{"compound": "AuZn(100) [Pm3̄m] on an YN(100) [Fm3̄m] substrate", "method": "r2SCAN+rVV10 with HSE06 band edges", "remark": "this method failed a lab check: a barrier's change between two metals on one substrate", "n-SBH [eV]": -0.30, "p-SBH [eV]": 1.36}
{"compound": "MgSe–CdₓMg₁₋ₓS (x = 0.6875) heterointerface, (001) orientation, at the in-plane lattice constant of InP", "method": "HSE06+SOC", "CBO (Cd₀.₆₈₇₅Mg₀.₃₁₂₅S relative to MgSe) [eV]": -0.862, "VBO (MgSe relative to Cd₀.₆₈₇₅Mg₀.₃₁₂₅S) [eV]": -0.030, "computed Eg(MgSe) [eV]": 3.524, "computed Eg(Cd₀.₆₈₇₅Mg₀.₃₁₂₅S) [eV]": 2.632}
{"compound": "RuAl(110) on WO3(001) (monoclinic tungsten trioxide structure)", "method": "r2SCAN+rVV10", "remark": "this method failed its lab check", "ideal work of separation (W_sep) [J/m²]": 0.98, "Wad (capped at 2γ_metal) [J/m²]": 0.98, "θc [deg]": 130}
{"compound": "film of crystalline Nb₃Ta on amorphous Al₂O₃, with 4.5 interfacial O atoms per nm²", "method": "r²SCAN", "remark": "a learned potential made the glass; this method failed its lab check", "Φm,eff [eV]": 4.017}
{"compound": "I41/amd SrCu2O2(100) on P4/ncc Sr3SiO5(110)", "method": "r2SCAN+rVV10 with HSE06 band edges", "VBO (SrCu₂O₂ relative to Sr₃SiO₅) [eV]": 0.70, "CBO (SrCu₂O₂ relative to Sr₃SiO₅) [eV]": -1.82}
{"compound": "TiAl(110) [P4/mmm] on HfTe₂(0001) [P3̄m1]", "method": "r2SCAN+rVV10", "separation work [J/m²]": 0.92, "shortest interatomic distance across the interface [Å]": 2.77, "V_CPD [eV]": -0.67}
{"compound": "amorphous Ga₀.₉Hf₀.₁O₁.₅₅/InP insulator-semiconductor interface", "method": "dielectric-dependent PBE0", "remark": "a learned potential made the glass; this method failed its lab check", "computed gate dielectric bandgap [eV]": 4.871}
{"compound": "amorphous Mg0.5Ta0.5O1.07N0.46 on GaN", "method": "r²SCAN", "remark": "a learned potential made the glass", "insulator density [g/cc]": 6.417, "electronic contribution to the insulator's dielectric constant": 4.438}
{"compound": "AgInS₂(110) [I4̄2d]/AlInP₂(112) [P4̄m2] [zincblende (110)], lattice match 2", "method": "r2SCAN+rVV10 with dielectric-dependent hybrid r2SCAN band edges", "remark": "not checked against measurements", "VBO (AgInS₂ relative to AlInP₂) [eV]": -0.38, "CBO (AgInS₂ relative to AlInP₂) [eV]": -0.99}
{"compound": "NiAs2 on Si(111)", "method": "r2SCAN with HSE06 band edges", "remark": "this method failed its lab check", "n-SBH [eV]": 0.65, "p-SBH [eV]": 0.47}
{"compound": "film of largely disordered BaTi on amorphous Al₂O₃, with 2 interfacial O atoms per nm²", "method": "r2SCAN with HSE06 band edges", "remark": "a learned potential made the glass; doubtful", "p-SBH [eV]": 5.181}
{"compound": "ZnSe(110) [F4̄3m]/InGaAs₂(112) [P4̄m2] [zincblende (110)]", "method": "r2SCAN+rVV10 with HSE06 band edges", "remark": "not checked against measurements", "VBO (ZnSe relative to InGaAs₂) [eV]": -0.96, "CBO (ZnSe relative to InGaAs₂) [eV]": 0.82}
{"compound": "Al(001)/spinel-type ZnAl₂O₄(001) interface", "method": "r2SCAN+rVV10 with HSE06 band edges", "n-SBH [eV]": 1.23}
{"compound": "Ir(001)/Sr-ended orthorhombic perovskite-type SrHfO₃(101) interface", "method": "r2SCAN+rVV10", "separation between the metal and substrate slabs [Å]": 2.29}
{"compound": "I4/mmm In(101) on P-4m2 InGaAs2(112) [zincblende (110)]", "method": "r2SCAN+rVV10 with HSE06 band edges", "remark": "this method failed a lab check: a barrier's change between two metals on one substrate", "n-SBH [eV]": 0.19, "p-SBH [eV]": 0.37}
{"compound": "Pt₃Sn(111)/molybdenum disilicide-type WSi₂(001) interface", "method": "r2SCAN+rVV10", "remark": "this method failed its lab check", "ideal work of separation (W_sep) [J/m²]": 3.48, "Wad (capped at 2γ_metal) [J/m²]": 3.42, "θc [deg]": 0}
{"compound": "ZrGe on AlN(0001)", "method": "r²SCAN", "γ_int [J/m²]": 2.25}
{"compound": "P-3m1 CaCd2As2(0001) on P63/mmc Li3As(0001)", "method": "r2SCAN+rVV10 with HSE06 band edges", "VBO (CaCd₂As₂ relative to Li₃As) [eV]": 1.11, "CBO (CaCd₂As₂ relative to Li₃As) [eV]": 0.93}
{"compound": "NbAs(101) [I4₁md] on YOF(0001) [R3̄m]", "method": "r2SCAN+rVV10", "shortest interatomic distance across the interface [Å]": 2.11, "interface dipole Δ [eV]": 1.38}
{"compound": "TiW(110) [Fd3̄m] [bcc (110)] on Cu₂GeS₃(010) [Cc]", "method": "r2SCAN+rVV10", "remark": "this method failed a lab check: work of separation", "separation work [J/m²]": 2.97}
{"compound": "InₓAl₁₋ₓP (x = 0.75)–InAs₁₋ₓPₓ (x = 0.5625) heterointerface, (001) orientation, at the in-plane lattice constant of AlP₀.₃₁₂₅Sb₀.₆₈₇₅", "method": "HSE06+SOC", "CBO (InAs₀.₄₃₇₅P₀.₅₆₂₅ relative to In₀.₇₅Al₀.₂₅P) [eV]": -0.525, "VBO (In₀.₇₅Al₀.₂₅P relative to InAs₀.₄₃₇₅P₀.₅₆₂₅) [eV]": -0.222, "computed Eg(In₀.₇₅Al₀.₂₅P) [eV]": 1.631, "computed Eg(InAs₀.₄₃₇₅P₀.₅₆₂₅) [eV]": 0.885}
{"compound": "Al(100) [Fm3̄m] on BaTiO₃(100) [Amm2]", "method": "r2SCAN+rVV10", "remark": "this method failed a lab check: work of separation", "separation work [J/m²]": 1.85}
{"compound": "Hf₂Pd on InAlAs₂(110)", "method": "r²SCAN", "γ_int [J/m²]": 0.27}
{"compound": "Pmmn Cu3Sn(001) on Cmce P(010)", "method": "r2SCAN+rVV10", "remark": "this method failed a lab check: work of separation", "separation work [J/m²]": 0.48}
{"compound": "Eu on InP(100)", "method": "r²SCAN", "γ_int [J/m²]": -3.28}
{"compound": "Ir(110) [Fm3̄m] on Bi₄Ge₃O₁₂(110) [I4̄3d]", "method": "r2SCAN+rVV10", "shortest interatomic distance across the interface [Å]": 2.00, "interface dipole Δ [eV]": 0.29}
{"compound": "CuI(110) [F4̄3m] on GeO₂(100) [P4₂/mnm]", "method": "r2SCAN+rVV10", "separation work [J/m²]": 0.37, "shortest interatomic distance across the interface [Å]": 2.15, "interface dipole Δ [eV]": -0.77}
{"compound": "I41/amd HfSiO4(101) on Fm-3m Rh(100)", "method": "r2SCAN+rVV10", "remark": "this method missed its lab check", "out-of-plane optical permittivity ε∞,⊥ of the film": 3.77}
{"compound": "GaAs/Zn0.875Cd0.125Se on GaAs(110)", "method": "HSE06+SOC", "VBO (GaAs relative to Zn₀.₈₇₅Cd₀.₁₂₅Se) [eV]": 0.873, "computed Eg(GaAs) [eV]": 1.304, "computed Eg(Zn₀.₈₇₅Cd₀.₁₂₅Se) [eV]": 2.143}
{"compound": "NiSb(101̄0) [P6₃/mmc] on CaZn₂P₂(101̄1) [P3̄m1]", "method": "r2SCAN+rVV10", "shortest interatomic distance across the interface [Å]": 2.63, "interface dipole Δ [eV]": 0.75}
{"compound": "LaSeF(101̄0) [P6₃/mmc]/CuAlTe₂(001) [I4̄2d]", "method": "r2SCAN+rVV10 with HSE06 band edges", "VBO (LaSeF relative to CuAlTe₂) [eV]": 0.42, "CBO (LaSeF relative to CuAlTe₂) [eV]": 0.76}
{"compound": "TiSi₂(001) [Fddd] on a BaMoO₄(001) [I4₁/a] substrate", "method": "r2SCAN+rVV10 with HSE06 band edges", "remark": "this method failed a lab check: a barrier's change between two metals on one substrate", "n-SBH [eV]": 0.71, "p-SBH [eV]": 4.82}